compound; symmetry; system; functional; remark; V/N [Å3/atom]
tetragonal IrAg₂Ni; I4/mmm; -; r²SCAN; -; 14.9
trigonal PdNi₇Ge₄; P3̄m1; -; HSE; -; 11.9
cubic NpAl₃; Pm3̄m; +4.5% uniaxial strain along [110]; GGA-PBEsol; not the ground state; 19.1
BaPt2P; I41/amd; +3% biaxial strain in the (110) plane; HSE; -; 26.6